crystal  space group  functional  result
RbBaPdF6  Imma, orthorhombic  DFT (r2SCAN)  electron mass (along a) 0.88 m_e; electron mass (along c) 7.8 m_e; electron mass (along b) 12 m_e
Cs5TlF6  C2/m  DFT (r2SCAN)  electron mass (along b) 1.5 m_e; electron mass (at 11° from c) 1.7 m_e; electron mass (at 11° from the normal to the bc plane) 3.1 m_e
Bi2O2(C4O4)  C2/m, monoclinic  r2SCAN+rVV10  electron mass (at 16° from the normal to the ab plane) 1.8 m_e; electron mass (at 16° from a) 3.4 m_e; electron mass (along b) 3.8 m_e
HfO2  C2/m  DFT (r2SCAN)  electron mass (along b) 1.4 m_e; electron mass (at 6° from the normal to the bc plane) 2.3 m_e; electron mass (at 6° from c) 6.1 m_e
KBa2PaSe5  Immm  r2SCAN+rVV10  electron mass (along a) 2.1 m_e; electron mass (along c) 14 m_e; electron mass (along b) 22 m_e
AgGa2O2(AsO4)  C2/c, monoclinic  DFT (r2SCAN)  electron mass (at 7° from the normal to the ab plane) 0.33 m_e; electron mass (across that direction) 0.36 m_e
RbPSeS2  Immm, orthorhombic  r2SCAN+rVV10  electron mass (along c) 0.67 m_e; electron mass (along a) 0.73 m_e; electron mass (along b) 1.7 m_e
LiMn3F7  Cmcm, orthorhombic  r2SCAN+U  electron mass (along c) 0.55 m_e; electron mass (along a) 0.57 m_e; electron mass (along b) 0.60 m_e
RbHIBr  Pm  r2SCAN+rVV10  electron mass (at 2° from [101]) 0.19 m_e; electron mass (along b) 0.68 m_e; electron mass (at 2° from [10−1]) 0.98 m_e
SrMn(CO3)2  R-3, rhombohedral  r2SCAN+U  electron mass (in the ab plane) 1.2 m_e; electron mass (along c) 2.4 m_e
K2MnCl4F2  C2/m  r2SCAN+U  electron mass (along b) 5.7 m_e; electron mass (along c) 5.7 m_e
Am2GeMoO8  I-4, tetragonal  DFT (r2SCAN)  electron mass (in the ab plane) 2.7 m_e; electron mass (along c) 2.0 m_e
Ba3Bi2Te2S4  R-3m, rhombohedral  r2SCAN+rVV10  electron mass (in the ab plane) 0.19 m_e; electron mass (along c) 5.7 m_e
MnNb4O12  P1, triclinic  r2SCAN+U  electron mass (at 28° from [1−1−1]) 3.1 m_e; electron mass (at 11° from [01−1]) 5.3 m_e; electron mass (at 10° from [111]) 12 m_e
2H delafossite AuAlO2  -  DFT (r2SCAN)  electron mass (in the ab plane) 1.2 m_e; electron mass (along c) 0.29 m_e
CaSiO3  P21/m, monoclinic  DFT (r2SCAN)  electron mass (at 10° from a) 0.48 m_e; electron mass (along b) 0.49 m_e; electron mass (at 10° from the normal to the ab plane) 0.54 m_e
NaLuO2  R-3m, rhombohedral  DFT (r2SCAN)  electron mass (in the ab plane) 0.39 m_e; electron mass (along c) 0.43 m_e
As2O3  P42/n, tetragonal  r2SCAN+rVV10  electron mass (in the ab plane) 0.91 m_e; electron mass (along c) 1.5 m_e
WMoSe2S2  P-6m2  r2SCAN+rVV10  electron mass (in the ab plane) 0.29 m_e
CaPaMo2O8  I-4, tetragonal  r2SCAN+U  electron mass (in the ab plane) 7.2 m_e; electron mass (along c) 5.1 m_e
Cs2Li2ThSe4  C2/m, monoclinic  r2SCAN+rVV10  electron mass (along b) 0.50 m_e; electron mass (along c) 0.62 m_e; electron mass (normal to the bc plane) 26 m_e
KRhO2  R-3m, rhombohedral  DFT (r2SCAN)  electron mass (in the ab plane) 1.2 m_e; electron mass (along c) 1.9 m_e
Gd(NO3)3  P21/c, monoclinic  r2SCAN+rVV10  electron mass (at 2° from c) 3.9 m_e; electron mass (along b) 4.1 m_e; electron mass (at 2° from the normal to the bc plane) 16 m_e
Cs3RbK2Cl6  C2/m, monoclinic  r2SCAN+rVV10  electron mass (at 2° from the normal to the ab plane) 0.46 m_e; electron mass (across that direction) 0.43 m_e
C3H5N7O7  Pc, monoclinic  r2SCAN+rVV10  electron mass (at 10° from the normal to the bc plane) 7.3 m_e; electron mass (at 10° from c) 29 m_e
KLuS2  P63/mmc, hexagonal  r2SCAN+rVV10  electron mass (in the ab plane) 0.49 m_e; electron mass (along c) 0.68 m_e
Pb2TbUS6  R3, rhombohedral  r2SCAN+rVV10  electron mass (in the ab plane) 4.7 m_e; electron mass (along c) 16 m_e
C8H10Cl2N6Zn  C2/c, monoclinic  r2SCAN+rVV10  electron mass (along c) 2.4 m_e; electron mass (along b) 2.8 m_e
CaTiF6  R-3, rhombohedral  DFT (r2SCAN)  electron mass (in the ab plane) 11 m_e; electron mass (along c) 9.5 m_e
YAgS2  P3m1, trigonal  DFT (r2SCAN)  electron mass (in the ab plane) 0.79 m_e; electron mass (along c) 1.9 m_e
Na2PbNpO6  P21/c, monoclinic  DFT (r2SCAN)  electron mass (along b) 1.1 m_e; electron mass (along a) 1.6 m_e; electron mass (normal to the ab plane) 34 m_e
K2ZrAs2O6  P-3m1  DFT (r2SCAN)  electron mass (in the ab plane) 0.88 m_e; electron mass (along c) 0.90 m_e